Calculated properties

r2SCAN+rVV10 run on Fe3AlNi2 (space group P3m1) finished: calculated bandgap = 0.0 eV